At the r2SCAN+rVV10 level, C₁₂H₁₀N₂S₆ (P1̄) shows a distance to the next valence band of 0.37 eV.
According to r²SCAN, WNbTlO₆ (Imma) has a distance to the next valence band of 0.00 eV.
At the r2SCAN+rVV10 level, GaCs₃As₂ (P2₁/c) shows a distance to the next valence band of 0.00 eV.
At the r²SCAN level, SrCs₄F₆ (R3̄c) shows a distance to the next valence band of 0.00 eV.
According to r2SCAN+rVV10, C₁₆H₁₅BrN₂OS₂ (P1̄) has a distance to the next valence band of 0.15 eV.
At the r2SCAN+rVV10 level, In₂MgSe₄ (Fd3̄m) shows a distance to the next valence band of 0.00 eV.
According to r²SCAN, ZnSr₂O₂BrCl (I4mm) has a distance to the next valence band of 1.47 eV.
At the r²SCAN level, KC2O2N5 (P-1) shows a distance to the next valence band of 0.06 eV.
At the r2SCAN+rVV10 level, Mo₂WS₆ (P6̄m2) shows a distance to the next valence band of 0.25 eV.
At the r²SCAN level, LiUO₆P (P1̄) shows a distance to the next valence band of 0.08 eV.
According to r²SCAN, AlCa₃N₃ (P2₁/c) has a distance to the next valence band of 0.00 eV.
According to r2SCAN+rVV10, K2ScGaBr6 (R-3) has a distance to the next valence band of 1.06 eV.